| formula | space group | theory | result |
|---|---|---|---|
| Tl$_5$Se$_2$I | I4/mcm | r2SCAN+rVV10 | nearest-neighbour Tl–Se distance 3.05 Å; nearest-neighbour Tl–I distance 3.38 Å |
| Ag$_2$AuAl | P4/nmm | r2SCAN | nearest-neighbour Au–Al distance 2.64 Å; nearest-neighbour Ag–Al distance 2.78 Å; NN Ag–Ag separation 2.84 Å |
| Ag4NiTeO6 | P-1 | r2SCAN+U | nearest-neighbour Te–O distance 1.91 Å; nearest-neighbour Ni–O distance 2.03 Å; nearest-neighbour Ag–O distance 2.08 Å |
| ScRuSn$_4$ | I4/mcm | r2SCAN | nearest-neighbour Ru–Sn distance 2.82 Å; nearest-neighbour Sc–Ru distance 2.99 Å |
| C$_3$H$_8$ClNO$_2$ | P2$_1$/c | r2SCAN+rVV10 | nearest-neighbour H–N distance 1.03 Å; nearest-neighbour C–H distance 1.09 Å; nearest-neighbour C–O distance 1.21 Å; nearest-neighbour H–Cl distance 2.08 Å |
| ScZrZnIn | Pmmm | r2SCAN | nearest-neighbour Sc–Zn distance 3.04 Å; nearest-neighbour Zr–In distance 3.04 Å |
| YAgSnS$_3$ | Pnma | r2SCAN | nearest-neighbour Ag–S distance 2.42 Å; nearest-neighbour Sn–S distance 2.56 Å; nearest-neighbour Y–S distance 2.72 Å |
| β-caesium chloride | - | r2SCAN+rVV10 | nearest-neighbour Cs–Cl distance 3.46 Å |
| PbZrCl$_6$ | C2/m | r2SCAN+rVV10 | nearest-neighbour Zr–Cl distance 2.46 Å; nearest-neighbour Pb–Cl distance 2.87 Å |
| CeNi9Ge4 | I4/mcm | r2SCAN | nearest-neighbour Ni–Ge distance 2.36 Å; NN Ni–Ni separation 2.39 Å; nearest-neighbour Ce–Ni distance 3.22 Å |
| Bi$_4$HgS$_7$ | Cm | r2SCAN+rVV10 | nearest-neighbour Hg–S distance 2.39 Å; nearest-neighbour Bi–S distance 2.62 Å |
| Na2Ba4W2O11 | Amm2 | r2SCAN | nearest-neighbour W–O distance 1.80 Å; nearest-neighbour Na–O distance 2.21 Å; nearest-neighbour Ba–O distance 2.67 Å |
| Rb$_2$Pu$_2$F$_7$ | Cmmm | r2SCAN+U | nearest-neighbour Pu–F distance 2.42 Å; nearest-neighbour Rb–F distance 2.70 Å |
| Na3BaSr2Sb3 | Amm2 | r2SCAN+rVV10 | nearest-neighbour Na–Sb distance 3.12 Å; nearest-neighbour Sr–Sb distance 3.44 Å; nearest-neighbour Ba–Sb distance 3.54 Å |
| Ti$_2$NbPt | P4$_2$/mmc | r2SCAN | NN Ti–Ti separation 2.52 Å; NN Nb–Nb separation 2.54 Å; nearest-neighbour Ti–Pt distance 2.84 Å |
| BaCrS$_2$ | P4/nmm | r2SCAN | nearest-neighbour Cr–S distance 2.42 Å; nearest-neighbour Ba–S distance 3.11 Å |
| Sr6Sc2Al4O15 | C2 | r2SCAN | nearest-neighbour Al–O distance 1.73 Å; nearest-neighbour Sc–O distance 2.07 Å; nearest-neighbour Sr–O distance 2.35 Å |
| NaOsCl$_6$ | R-3 | r2SCAN+rVV10 | nearest-neighbour Os–Cl distance 2.31 Å; nearest-neighbour Na–Cl distance 2.80 Å |
| Ca$_6$Au$_5$Zn | Immm | r2SCAN | nearest-neighbour Ca–Au distance 3.07 Å; nearest-neighbour Ca–Zn distance 3.14 Å |
| NaBiWO4(SO4) | I-4 | r2SCAN | nearest-neighbour S–O distance 1.49 Å; nearest-neighbour W–O distance 1.78 Å; nearest-neighbour Bi–O distance 2.38 Å; nearest-neighbour Na–O distance 2.45 Å |
| V$_5$Mo$_2$Cr$_2$ | P-1 | r2SCAN | NN Cr–Cr separation 2.47 Å; nearest-neighbour V–Cr distance 2.52 Å; NN V–V separation 2.52 Å; nearest-neighbour V–Mo distance 2.55 Å |
| Co2AlSi | P4/mmm | r2SCAN | nearest-neighbour Co–Si distance 2.36 Å; nearest-neighbour Co–Al distance 2.48 Å |
| LiY4AgO8 | Cmmm | r2SCAN | nearest-neighbour Li–O distance 1.93 Å; nearest-neighbour Ag–O distance 1.97 Å; nearest-neighbour Y–O distance 2.25 Å |
| Rb$_2$PuHCl$_6$ | P-1 | r2SCAN+U | nearest-neighbour H–Cl distance 1.56 Å; nearest-neighbour Pu–Cl distance 2.68 Å; nearest-neighbour Rb–Cl distance 3.24 Å |